Calculated properties

tetragonal Ru4FeV5 (P4/mmm)
functional: r2SCAN + spin-orbit coupling
magnetic anisotropy constant: -0.036 MJ/m³
magnetic anisotropy energy: -0.0049 meV per magnetic atom

MgSn2O3 (Pnma), holes
functional: HSE06 + spin-orbit coupling
Seebeck coefficient at 300 K (doping 1e+21 per cm³): 22 μV/K

monoclinic Pt8CoMo2 (C2/m)
functional: DFT-r2SCAN
field gradient Vzz (Mo): 1.12 ×10²¹ V/m²
quadrupole coupling size (Mo): 0.598 MHz
highest NQR line (Mo): 0.176 MHz

rhombohedral Sb2Te2Se (R3m), conduction electrons
functional: r2SCAN + spin-orbit coupling
remark: The undoped crystal's own electrons and holes change the coefficient by 10 μV/K or more up to 10¹⁸ per cm³ at 300 K, up to 10¹⁹ at 600 K and up to 10²⁰ at 900 K, and the second set's often at heavier doping and lower temperature too. Those values, of which some even have their sign reversed, hang on the gap, and on giving electrons and holes the same relaxation time. r2SCAN usually makes a gap too narrow. HSE06 gives these bands a gap of 0.28 eV
Seebeck coefficient at 600 K (doping 1e+18 per cm³): -20 μV/K

orthorhombic BaNaP3O9 (P2_12_12_1), T/K = 600
functional: DFT-r2SCAN
frequency below which heat is carried (90%): 542 cm-1

monoclinic Fe2Sr2Si2C (C2/m)
functional: r2SCAN + spin-orbit coupling
magnetic anisotropy constant: 0.094 MJ/m³
magnetic anisotropy energy: 0.039 meV per magnetic atom

tetragonal Hf3GeO8 (I-42m), Al at the Ge position, at the defect's most favorable μ limit
functional: r2SCAN with HSE06 band edges
formation energy with Fermi level in mid gap: -0.20 eV

hexagonal ZnNb4GeC2 (P-6m2)
functional: DFT-r2SCAN
lowest plasmon: 18.85 eV
width of hyperbolic range: 0.00 eV

amorphous Sc2O3, interstitial Cu
functional: DFT-HSE06
remark: this method failed its lab check; a learned potential made the glass
standard deviation over sites of the transition level above valence band (+3/+2): 0.55 eV
standard deviation over sites of the transition level above valence band (+3/+1): 0.27 eV

tetragonal AlPdAu2 (P4/mmm)
functional: DFT-r2SCAN
field gradient Vzz (Au): -13.1 ×10²¹ V/m²
field gradient's asymmetry (Au): 0.20
quadrupole coupling size (Au): 173 MHz
highest NQR line (Au): 86.9 MHz

hexagonal Ir3LaB2 (P6/mmm)
functional: DFT-r2SCAN
quadrupole coupling size (Ir): 186 MHz
highest NQR line (Ir): 102 MHz
field gradient Vzz (B): -0.12 ×10²¹ V/m²
quadrupole coupling size (B): 0.119 MHz
highest NQR line (B): 0.059 MHz

monoclinic BaGeS2 (P2_1/c), conduction electrons
functional: HSE06 + spin-orbit coupling
highest power factor over relaxation time (with a coefficient of at least 100 microvolt per K, 300 K): 8.9 ×10¹⁰ W/(m K² s)

orthorhombic VRbO3 (Pbcm), T/K = 300
functional: DFT-r2SCAN
lattice thermal conductivity (a): 0.75 W/(m K)
lattice thermal conductivity (b): 1.2 W/(m K)
lattice thermal conductivity (c): 2.5 W/(m K)

tetragonal Al3PdIr2 (P4/mmm), Ir-193 Mossbauer data
functional: DFT-r2SCAN
quadrupole splitting (Ir): 1.55 mm/s
field gradient Vzz (Ir): 10.0 ×10²¹ V/m²
field gradient's asymmetry (Ir): 0.00

monoclinic AuCs4I7 (C2/m), Au-197 Mossbauer data
functional: r2SCAN+rVV10
quadrupole splitting (Au): -2.95 mm/s
field gradient Vzz (Au): -27.7 ×10²¹ V/m²
field gradient's asymmetry (Au): 0.16

hexagonal Zn6RhMn (P-6m2)
functional: r2SCAN + spin-orbit coupling
orbital moments (spins along c, Mn): 0.013 μB
orbital moments (spins along a, Mn): 0.003 μB

cubic UO3 (Pm-3m), W at the U position, Δμ from equilibrium with the host's decomposition products
functional: r2SCAN with HSE06 band edges
remark: further charges may be stable; The perfect crystal gains by a distortion that a defect or a carrier set off in another calculation, so it is probably unstable at 0 K, and these numbers are for the undistorted form
formation energy with Fermi level at valence band top (charge +3): -2.45 eV
formation energy with Fermi level at valence band top (charge +2): -1.47 eV
formation energy with Fermi level at valence band top (charge +1): -0.52 eV
formation energy with Fermi level at valence band top (charge 0): 0.74 eV

cotunnite HfO2, Al at the Hf position, at the defect's most favorable μ limit
functional: r2SCAN with HSE06 band edges
formation energy with Fermi level at valence band top (charge -1): 4.03 eV

Sb(0001) on GaN(10−10) (wurtzite structure)
functional: r2SCAN+rVV10
remark: this method failed its lab check
work of separation: 0.54 J/m²
work of adhesion (at most twice the metal's surface energy): 0.43 J/m²
contact angle: 0 degrees

monoclinic Ta2SnO6 (C2/c), interstitial Ta, at the defect's most favorable μ limit
functional: r2SCAN with HSE06 band edges
formation energy with Fermi level at valence band top (charge +3): -0.34 eV

orthorhombic IrYGe2 (Immm), conduction electrons
functional: HSE06 + spin-orbit coupling
Seebeck coefficient at 300 K (doping 1e+21 per cm³): -5 μV/K

tetragonal Rh12Ni3Cr (P4/mmm)
functional: r2SCAN + spin-orbit coupling
magnetic anisotropy constant: -0.20 MJ/m³
magnetic anisotropy energy: -0.068 meV per magnetic atom

m-ZrO2, Ti interstitial, at the defect's most favorable μ limit
functional: r2SCAN with HSE06 band edges
formation energy with Fermi level at valence band top (charge +1): -1.37 eV

monoclinic La2P4O13 (C2/c), T/K = 300
functional: DFT-r2SCAN
median free path (heat carriers): 25 nm